Simulation summary

At the SevenNet-l3i5 (machine-learned potential) level, Sr₂Ag₅Cd₅ (P6̄m2, #187) shows a volume per atom of 24.3 Å³ per atom.
According to LDA+U, PbTiO₃ (I4/mcm, #140) (remark: doubtful: it includes the strain energy of another functional's geometry) has an energy per atom referenced to the Pm3̄m structure of -0.83 meV per atom.
At the HSEsol level, BaCaTi₂O₆ (Pmm2, #25) shows a theoretical VBM–CBM gap of 3.54 eV.
At the DFT-PBE level, AgAuCo₂In₈ (P422, #89) (remark: doubtful: it includes the strain energy of another functional's geometry) shows a formation energy of 0.08 eV per atom.
According to DFT-PBEsol, Sn₄C₃Ge (P4̄m2, #115) has a formation energy of 0.73 eV per atom.
According to WC, SnSi₃O₈ (C2, #5) has an average electron effective mass of 0.78 m_0.
According to DFT-PBEsol, BaFCl (P4/nmm, #129) (-0.5% equibiaxial strain in (100)) has a lowest optical-branch frequency at the BZ center (negative for an imaginary mode) of 81.26 cm^-1, an average electronic part of the relative permittivity of 3.082 and a n∞ (orientational average) of 1.756. Measurements on unstrained BaFCl (tetragonal, P4/nmm) find a refractive index of 1.64 (at 589 nm).
According to DFT-PBE, LiMnS₂ (R3̄m, #166) ((101̄0)-plane biaxial strain: -2.25%, cell clamped out of plane) (remark: not the ground state) has a density of states within about 0.2 eV of the Fermi energy of 0.502 states/eV per atom, a mean magnitude of the group velocity on the Fermi surface of 3.300 10⁵ m/s, a spin polarization near EF of 61.21 %, a max. atomic spin moment ms of 3.587 μ_B, an E_strained − E_unstrained of 7.878 meV per atom and a direction-averaged in-plane stress σip (positive for tension) of -3.085 GPa.
At the DFT (LDA) level, Ru₃Ir (Pmm2, #25) shows a density of states within about 0.2 eV of the Fermi energy of 0.837 states/eV per atom.
At the GFN1-xTB (tight binding) level, Mo₄SSe₇ (P3m1, #156) (-3.6% equibiaxial strain in (0001)) (remark: doubtful: it relaxed to a cell whose proportions differ from the given one's by over 8%) shows an E_strained − E_unstrained of 26.84 meV per atom and a direction-averaged in-plane stress σip (positive for tension) of -6.352 GPa.
At the DFT (LDA) level, Zn5S4Se (I-4m2) (+2.4% biaxial strain in the (001) plane) shows a theoretical VBM–CBM gap of 1.51 eV.
According to DFT-PBEsol, HfZr3O8 (Amm2) has an average electron effective mass of 0.79 m_0.